Computed values

## amorphous InGaZnO4 with 6.9 OH per nm², band of the Si-H stretch of SiH3 bonded to O (the 2nd highest in wavenumber of 3 such; one mode per cell) at the reacting site after the step O-H* + SiH3(NiPr2) → O-SiH3* + HNiPr2, 1.2 nm² cell
rev-vdW-DF2 results
remark: one small patch, and a learned potential made the glass; the product may have lower forms
mean length of the stretching bonds: 1.502 Å

## α-cristobalite SiO2(101) with 4.9 single silanols per nm², band of the O-H stretch of weakly hydrogen-bonded OH bonded to Ru and Si (one mode per cell) at the reacting site after the step Ru(chd)(CO)3 → Ru(chd)(CO)2* + CO (chd = 1,3-cyclohexadiene), 1.6 nm² cell
rev-vdW-DF2 results
remark: the product may have lower forms
mean length of the stretching bonds: 0.982 Å

## β-Si3N4(0001) with 6.0 NH2 and 6.0 NH per nm², band of the N-H stretch of weakly hydrogen-bonded NH bonded to two Si (one mode per cell) at the reacting site after the step Ru(chd)(CO)3 → Ru(chd)(CO)2* + CO (chd = 1,3-cyclohexadiene), 1.5 nm² cell
DFT-PBEsol results
remark: the product may have lower forms
mean length of the stretching bonds: 1.030 Å

## Si(110) surface with all other sites capped by H, band of the symmetric Si-Cl stretch of Cl bonded to Si (mixed with the motion of the slab's own bonds; Si-Si stretch of Si bonded to three Cl and Si; the lower in wavenumber of 2 such; one mode per cell) at the reacting site after the step SiCl4(g) → SiCl3* + Cl* (at two bonded surface atoms (bare Si and bare Si)), computational cell 1.3 nm² in area
rev-vdW-DF2 results
remark: the product may have lower forms
mean length of the stretching bonds: 2.065 Å

## pristine Al(111) slab, band of the antisymmetric Ru-Al stretch of Al bonded to eight Al and Ru (mixed with the motion of the slab's own bonds; one mode per cell) at the reacting site after the step RuCp2 → Ru(C5H5)* + C5H5*, computational cell 1.1 nm² in area
r2SCAN+rVV10 results
remark: the product may have lower forms
mean length of the stretching bonds: 2.368 Å
Cartesian force constant between the bond's two atoms (along the bond): 7.4 eV/Å²

## hydroxylated α-Al2O3(0001) with a bridging OH density of 15.3 nm⁻², band of the Al-O stretch of OH bonded to two Al and Hf (one mode per cell) at the reacting site before the step O-HfCl3* + H2O → O-HfCl2(OH)* + HCl (earlier: HfCl4 binds at O-H and loses Cl as HCl), computational cell 1.4 nm² in area
DFT-PBEsol results
mean length of the stretching bonds: 1.868 Å

## pristine Ru(0001) slab, band of the symmetric Ru-B stretch of B bonded to three Ru (one mode per cell) at the reacting site after the step BH3 → BH2* + H*, computational cell 1.0 nm² in area
DFT-PBEsol results
remark: the product may have lower forms
mean length of the stretching bonds: 2.071 Å

## hydroxylated (-111) face of monoclinic-phase HfO2 with singly coordinated OH at 2.3 nm⁻² and bridging OH at 2.3 nm⁻², band of the Hf-F stretch of F bonded to Hf and Mo (3 modes per cell) at the reacting site after the step O-H* + MoF6 → O-MoF5* + HF, computational cell 1.3 nm² in area
DFT-PBEsol results
remark: other bonds also changed, which the equation doesn't show; the product may have lower forms
mean length of the stretching bonds: 2.089 Å